DFT results

Ta$_{2}$Se$_{3}$ (P2$_{1}$/m), -3% biaxial strain in the (010) plane by HSE -> frequency of the lowest Γ-point optical mode (negative values denote imaginary frequencies) 79.01 1/cm
In$_{2}$Ga$_{3}$AlAs$_{6}$ (P3m1) by r²SCAN -> frequency of the lowest Γ-point optical mode (negative values denote imaginary frequencies) 33.83 1/cm, directionally averaged lattice thermal conductivity κ$_{L}$ at room temperature 18.50 W/m·K, κ$_{L}$ perpendicular to c at room temperature 21.72 W/m·K, mean κ$_{lat}$ of the monoisotopic crystal at room temperature 18.66 W/m·K
ordered In$_{0.2}$Ga$_{0.6}$Al$_{0.2}$N (R3m) by PET-OMat-S (machine-learned potential) -> frequency of the lowest Γ-point optical mode (negative values denote imaginary frequencies) 71.07 1/cm
Ba2MnTeO6 (Fm-3m) by GGA-PBEsol (remark: not the ground state) -> frequency of the lowest Γ-point optical mode (negative values denote imaginary frequencies) 104.3 1/cm
Y$_{3}$AgZn$_{2}$ (P4/mmm) by HSE -> frequency of the lowest Γ-point optical mode (negative values denote imaginary frequencies) 75.10 1/cm
ordered LiAl$_{0.5}$Ga$_{0.5}$Se$_{2}$ (I$\bar{4}$) by r²SCAN -> frequency of the lowest Γ-point optical mode (negative values denote imaginary frequencies) 78.94 1/cm, ⟨ε$_{∞}$⟩ 4.936, orientationally averaged refractive index in the long-wavelength limit 2.222, Δn (n$_{e}$ − n$_{o}$) 0.062
In$_{4}$As$_{2}$NP (Cm), +3% uniaxial strain along [001], other dimensions held by r²SCAN -> frequency of the lowest Γ-point optical mode (negative values denote imaginary frequencies) 40.03 1/cm
ordered InAs$_{0.6}$Sb$_{0.4}$ (Imm2) by GGA-PBEsol -> frequency of the lowest Γ-point optical mode (negative values denote imaginary frequencies) 34.18 1/cm, directionally averaged lattice thermal conductivity κ$_{L}$ at room temperature 8.785 W/m·K, mean κ$_{lat}$ of the monoisotopic crystal at room temperature 8.803 W/m·K
AgAl4 (R-3m), +2% uniaxial strain along [11-20], other dimensions held by GGA-PBEsol -> frequency of the lowest Γ-point optical mode (negative values denote imaginary frequencies) 73.32 1/cm
PdNiO$_{2}$ (R$\bar{3}$m) by MACE-MPA-0 (machine-learned potential) -> frequency of the lowest Γ-point optical mode (negative values denote imaginary frequencies) 110.1 1/cm
Sc3SbTe2 (Immm) by GGA-PBEsol -> frequency of the lowest Γ-point optical mode (negative values denote imaginary frequencies) 44.61 1/cm
BaRh2GeAs (I4mm), +3% biaxial strain in the (001) plane, other dimensions held by GGA-PBEsol -> frequency of the lowest Γ-point optical mode (negative values denote imaginary frequencies) 71.18 1/cm
BaLaNi$_{2}$P$_{2}$ (P$\bar{3}$m1), on the lattice of BaLaNi2As2 by r²SCAN -> frequency of the lowest Γ-point optical mode (negative values denote imaginary frequencies) 65.67 1/cm
ordered Ni$_{3}$Te$_{1.5}$Se$_{0.5}$ (R3), on the lattice of Pd6Te3Se by GGA-PBEsol -> frequency of the lowest Γ-point optical mode (negative values denote imaginary frequencies) 73.83 1/cm
SnFe3Ge2 (P6/mmm) by GGA-PBEsol -> frequency of the lowest Γ-point optical mode (negative values denote imaginary frequencies) 88.16 1/cm
V$_{3}$Fe (Pm$\bar{3}$n), -1.5% biaxial strain in the (001) plane by HSE -> frequency of the lowest Γ-point optical mode (negative values denote imaginary frequencies) 177.0 1/cm
La$_{2}$ZnHfO$_{6}$ (R$\bar{3}$) by r²SCAN -> frequency of the lowest Γ-point optical mode (negative values denote imaginary frequencies) -45.15 1/cm, ⟨ε$_{∞}$⟩ 4.622, orientationally averaged refractive index in the long-wavelength limit 2.150, Δn (n$_{e}$ − n$_{o}$) -0.107
YFI$_{2}$ (P6$_{3}$/mmc), +3% biaxial strain in the (11-20) plane by r2SCAN+D3(BJ) -> frequency of the lowest Γ-point optical mode (negative values denote imaginary frequencies) 10.23 1/cm
MoNi$_{3}$ (Pmmm), on the lattice of MoPt3 by HSE -> frequency of the lowest Γ-point optical mode (negative values denote imaginary frequencies) -106.6 1/cm
Ti$_{2}$Nb$_{3}$N$_{5}$ (P$\bar{6}$m2) by GGA-PBEsol -> frequency of the lowest Γ-point optical mode (negative values denote imaginary frequencies) 109.6 1/cm
ordered GaP$_{0.6}$Sb$_{0.4}$ (R3m), +3% biaxial strain in the (11-20) plane, other dimensions held by r²SCAN -> frequency of the lowest Γ-point optical mode (negative values denote imaginary frequencies) 42.09 1/cm
SrIrO6I (P312) by HSE -> frequency of the lowest Γ-point optical mode (negative values denote imaginary frequencies) 123.0 1/cm
Zn2Sn2AsBiSb2 (C2) by r²SCAN -> frequency of the lowest Γ-point optical mode (negative values denote imaginary frequencies) 44.90 1/cm
BaSrCa$_{2}$Bi$_{2}$O (I4mm) by GGA-PBEsol -> frequency of the lowest Γ-point optical mode (negative values denote imaginary frequencies) 51.90 1/cm
ScTlGeI6 (P312) by PET-MAD-S 1.6 (machine-learned potential) -> frequency of the lowest Γ-point optical mode (negative values denote imaginary frequencies) 19.95 1/cm
Mo$_{2}$RhCo (Pmmm), +3.6% uniaxial strain along [001], other dimensions held by GGA-PBEsol -> frequency of the lowest Γ-point optical mode (negative values denote imaginary frequencies) 129.9 1/cm
CaPdAlSi2 (I-4m2), +3.6% biaxial strain in the (100) plane, other dimensions held by r²SCAN -> frequency of the lowest Γ-point optical mode (negative values denote imaginary frequencies) 58.58 1/cm
Fe$_{2}$Rh (Fd$\bar{3}$m) by SevenNet-l3i5 (machine-learned potential) -> frequency of the lowest Γ-point optical mode (negative values denote imaginary frequencies) 49.16 1/cm
ordered Si$_{0.25}$Ge$_{0.75}$O$_{2}$ (P$\bar{4}$), +1.2% biaxial strain in the (001) plane by r²SCAN -> frequency of the lowest Γ-point optical mode (negative values denote imaginary frequencies) 40.27 1/cm
Ta$_{6}$C$_{5}$ (C2/m), +1% biaxial strain in the (001) plane by GGA-PBEsol -> frequency of the lowest Γ-point optical mode (negative values denote imaginary frequencies) 119.9 1/cm
L12 MnPt3 (Pm-3m) by DFT-LDA -> frequency of the lowest Γ-point optical mode (negative values denote imaginary frequencies) 126.3 1/cm
Pt7Ni2 (P-31m) by PET-OMat-S (machine-learned potential) -> frequency of the lowest Γ-point optical mode (negative values denote imaginary frequencies) 59.50 1/cm